Simulation summary

Formula; Symmetry; Case; experiment; Method; Calculated bandgap [eV]
TiVCSi; P-3m1; under uniaxial strain of -0.8% in the [0001] direction; -; HSE12s; 0.00
GeBiTe3; R-3; at the lattice parameters of GeSbTe3; -; B1WC; 0.72
Mn5Fe; Cm; under biaxial strain of -0.8% in the (100) plane; -; HSEsol; 0.00
rock-salt VN; Fm-3m; at 16 GPa; VN (NaCl type, Fm-3m) at ambient pressure: band gap = 0 eV (a metal, no gap); GW (G0W0@PBEsol); 0.00
TaPtS4; P2/m; at the lattice parameters of TaPtSe4; -; r²SCAN+D3(BJ); 0.00
Rb2AgRhF6; Fm-3m; -; -; M08-SO; 7.96
Ta3ZnN; Cmcm; at 4 GPa; -; r²SCAN+SOC; 0.00
FeCoAl; I4mm; -; -; HSE; 0.00